DFT results

| formula | system | method | remark | ε(+2/+1) − E_VBM, 4H-SiC [eV] | energy of the 4H-SiC CBM above the +2/+1 transition level [eV] | thermodynamic transition level ε(+2/+1) relative to the valence band maximum of amorphous SiO2 [eV] | (+2/+1) charge transition level below the CBM of amorphous SiO2 [eV] |
|---|---|---|---|---|---|---|---|
| C interstitial near the nitrided SiO2–4H-SiC(11-20) interface | 2.3 Å into the 4H-SiC from interface 2, bonded to 1 C + 1 N + 1 Si at charge +2, bonded to 4 Si at charge -1 | DFT-HSE06 | one site in one model; one charge is only metastable; the defect moves or rebonds away from this site; its depth differs with its charge; this method missed its lab check | -0.24 | 3.38 | 2.36 | 5.12 |